DFT results

Q: What does ωB97M-V//ωB97X-D3(BJ) give for the fragmentation pathway [CH3CF3]⁺ → CF3CH2 + [H]⁺ (gas phase) (parent molecule: 1,1,1-trifluoroethane) (remark: not checked against measurements)?
A: The D(0 K) is 5.70 eV.

Task: estimate the vdW-DF2 result for pyrrole adsorbed on TiN(111), with a full layer of O in the places of the next N, and H on one O in three (non-dissociative adsorption, θ = 1.08 nm⁻²) (remark: not checked against measurements; an idealized termination).
Answer: adsorption energy, defined as E(adsorbate/surface) − E(surface) − E(free adsorbate) -0.56 eV

Task: estimate the r2SCAN+rVV10 result for a 3-atom Ti cluster on bare AlN(10-10) (lowest form found, unreacted with the surface) (remark: this method missed its lab check; a much lower form may have been missed; its magnetic state differs between methods; the flat form isn't level).
Answer: adatom detachment energy (one atom, final state an isolated adatom) 1.11 eV

Task: estimate the PW6B95-D3(BJ)//ωB97X-D3(BJ) result for the complex of GaClF2 with AlCl2F formed when GaF3 and AlCl3 exchange ligands in the gas phase (spin singlet) (remark: not checked against measurements).
Answer: enthalpy relative to the separated reactants at 298 K -237.9 kJ/mol

Q: What does RPBE//rev-vdW-DF2 give for the elementary step CF2* + * → CF* + F* on Ru(0001) (remark: not checked against measurements)?
A: The reaction energy with each species adsorbed separately is -1.23 eV.

Task: estimate the PBEsol ΔSCF on r2SCAN geometries result for S at the O position (S(O)) in bixbyite In2O3 (charge 0, atom: O with 4 In at 2.15 to 2.23 Å, 2.9 Å from the defect) (remark: such values missed their lab check).
Answer: ΔBE(O 1s) vs. defect-free bulk -0.19 eV

Q: What does scalar-relativistic r2SCAN give for the krypton–lanthanum neutral-atom pair in isolation (lowest electronic state found, relative to the separated-atom limit) (remark: not checked against measurements; r2SCAN's free La atom has a configuration that isn't the lowest in CCSD(T))?
A: The interaction energy at a separation of 3 Å is 0.187 eV, the interaction energy at a separation of 3.25 Å is 0.058 eV and the interaction energy at a separation of 3.5 Å is 0.014 eV.

Task: estimate the r2SCAN+rVV10//rev-vdW-DF2 result for CH3O adsorbed on Al/Co-terminated CoAl(110) (in-plane cell area 0.91 nm²) (remark: not checked against measurements; the surface itself rearranges; at best metastable in rev-vdW-DF2; the energy of spin polarization is rev-vdW-DF2's; the slab's lower magnetic state isn't used).
Answer: coverage-dependent average formation energy per adsorbate, θ = 13.2 nm⁻², relative to CH4, H2O and H2 in the gas phase 0.90 eV

Q: What does scalar-relativistic r2SCAN give for an isolated pair of neutral N and S atoms (lowest electronic state found)?
A: The highest occupied one-electron energy level at an internuclear separation of 0.1 Å is -2.78 eV, the highest occupied one-electron energy level at an internuclear separation of 0.125 Å is -2.81 eV, the highest occupied one-electron energy level at an internuclear separation of 0.15 Å is -2.86 eV, the highest occupied one-electron energy level at an internuclear separation of 0.2 Å is -2.05 eV, the highest occupied one-electron energy level at an internuclear separation of 0.25 Å is -3.33 eV and the highest occupied one-electron energy level at an internuclear separation of 0.3 Å is -3.81 eV.

Q: What does r2SCAN+rVV10 give for a Hf atom (bonded to 4 Cl, and to 2 Ir of the surface) of intact adsorbed HfCl4 on adsorbate-free Ir(111) (areal coverage of 0.98 per square nanometer)?
A: The shortest Hf-Cl bond distance is 2.33 Å, the maximum bond distance r_max(Hf–Cl) is 2.51 Å, the length of the shortest bond from hafnium to surface iridium is 2.54 Å, the d_max(Hf–Ir_surf) is 3.02 Å and the Δz above the uppermost heavy atom of the adsorbate-free surface is 2.4 Å.

Task: estimate the ωB97M-V/C-PCM//B3LYP-D4 result for the aqueous cleavage of the Si-N bond of Si(OH)3-NHSiH3 (a cluster model of silicon nitride) by NH2O⁻ (3 further explicit waters, etchant at 1 mol/L, associative path) (remark: this method missed its lab check; in ωB97M-V/SMD it lies below a neighboring minimum, so is no barrier from that side).
Answer: Gibbs free energy change from the isolated reactants to the third transition state (coupled Si-N cleavage and H transfer) at 25 °C 27.9 kJ/mol

Q: What does r2SCAN+rVV10 give for the reaction AsH3 → AsH2* + H* (with the H going to the surface's N, opening one of the surface's Si-N bonds) on a-Si3N4 with 4.3 NH2/nm² and 4.3 NH/nm² (A = 1.16 nm² per cell) (remark: not checked against measurements; its edge-sharing tetrahedra may be unusually reactive; one patch of a glass that a learned potential made; the slab has a lower form)?
A: The reaction energy with the products still adsorbed, referenced to the separated reactants is -0.15 eV.

Q: What does RPBE ΔSCF on r2SCAN+rVV10 geometries give for a C atom (bonded to O and Mo; one of 3 alike) of intact adsorbed Mo(CO)6 on adsorbate-free W(110) (areal coverage of 0.88 per square nanometer) (remark: not checked against measurements; at best metastable, as a reacted form is lower)?
A: The C 1s core-level shift (work function of the adsorbate-free surface added) with respect to C bound to O and Mo in gaseous molybdenum hexacarbonyl is -2.52 eV.

Q: What does HSE06 give for the vacancy–vacancy complex (v(Zn)–v(Zn)) in InGaZnO4 (P2/m, monoclinic) (Ga and Zn ordered in rows, charge -1, spin 1/2, about C1 symmetry, nucleus: O with 1 O at 1.31 Å and 1 In at 2.27 Å, part of the defect and with the most spin)?
A: The ¹⁷O isotropic hyperfine coupling constant is -45.3 MHz, the ¹⁷O dipolar hyperfine coupling T (A∥ = a_iso + 2T) is -87.9 MHz, the oxygen-17 quadrupole coupling constant (QCC) is 15.3 MHz, the electric field gradient asymmetry parameter is 0.87, the site spin magnetisation (Voronoi-cell integration) is 0.508 electrons and the integrated s spin density inside the atomic PAW sphere is 0.009 electrons.

Task: estimate the r2SCAN result for an O atom (bonded to 1 In and 2 Ga; 2.96 Å from the defect) at an O vacancy (charge +2; the missing O was bonded to 1 In and 2 Ga; nearest metals In at 1.8 Å, Ga at 2.1 Å, Ga at 2.9 Å, Zn at 3.2 Å and Ga at 3.3 Å) in amorphous 1:2:1 indium-gallium-zinc oxide (remark: not checked against measurements; a learned potential made the glass; without the cell's charged background, about 0.2 eV higher per unit of positive charge; with the core hole its sign may differ).
Answer: initial-state O 1s core-level shift (CLS) from the mean O binding energy in the defect-free film 0.08 eV and change in the atom's initial-state O 1s binding energy on introducing the defect 0.14 eV

Q: What does BEEF-vdW + harmonic transition-state theory on rescaled rev-vdW-DF2 geometries and vibrations give for outward fluorine transport at the TiSi2(111) surface (C54 phase, Si termination) (axes a < b < c, 1.5 F atoms/nm², from its most stable site up to 2.15 Å deep to that on the surface) (remark: not checked against measurements; the clean surface is partly reconstructed; almost no barrier, so only a formal rate)?
A: The log₁₀(k/s⁻¹) at 200 °C is 12.7, the log₁₀(k/s⁻¹) at 300 °C is 12.7 and the log₁₀(k/s⁻¹) at 400 °C is 12.7.